Simulation summary

Crystal	Symmetry	Method	Calculated least direct gap by G0W0 with spin-orbit coupling [eV]	Calculated excess of the least direct gap over the band gap by G0W0 with spin-orbit coupling [eV]
Cs₂Se₂Zn	Ibam	G0W0@r2SCAN (with r2SCAN's spin-orbit coupling added)	3.94	0.06
rhombohedral perovskite potassium niobate	-	G0W0@r2SCAN (with r2SCAN's spin-orbit coupling added)	4.85	0.93
Mg2ZnO3	Cmc21	G0W0@r2SCAN (with r2SCAN's spin-orbit coupling added)	5.35	0.00
O₅Pb₂Te	C2/c	G0W0@r2SCAN (with r2SCAN's spin-orbit coupling added)	3.92	0.25
Cd5In2Se8	I-4m2	G0W0@r2SCAN (with r2SCAN's spin-orbit coupling added)	1.81	0.00
MgZn2Te3	Cc	G0W0@r2SCAN (with r2SCAN's spin-orbit coupling added)	2.75	0.00
HgCd2Te2Se	Cmc21	G0W0@r2SCAN (with r2SCAN's spin-orbit coupling added)	0.85	0.00
Ca₅O₆Zn	C2/m	G0W0@r2SCAN (with r2SCAN's spin-orbit coupling added)	5.87	0.00
osarsite (AsOsS)	-	G0W0@r2SCAN (with r2SCAN's spin-orbit coupling added)	1.74	0.27
Bi₂O₄Sr	C2/m	G0W0@r2SCAN (with r2SCAN's spin-orbit coupling added)	4.12	0.10
Mg2Zr5O12	P-1	G0W0@r2SCAN (with r2SCAN's spin-orbit coupling added)	6.28	0.00
B₂Li₂O₁₀Sc₂Te	P2₁/c	G0W0@r2SCAN (with r2SCAN's spin-orbit coupling added)	6.47	0.17
ordered Mg₀.₇₅Zn₀.₂₅Te	P-4m2	G0W0@r2SCAN (with r2SCAN's spin-orbit coupling added)	3.22	0.00
Sn₂P₂S₆ (tin thiohypodiphosphate)	R-3	G0W0@r2SCAN (with r2SCAN's spin-orbit coupling added)	2.63	0.27
monoclinic germanium phosphide	-	G0W0@r2SCAN (with r2SCAN's spin-orbit coupling added)	1.41	0.20
B3 magnesium telluride	-	G0W0@r2SCAN (with r2SCAN's spin-orbit coupling added)	3.91	0.00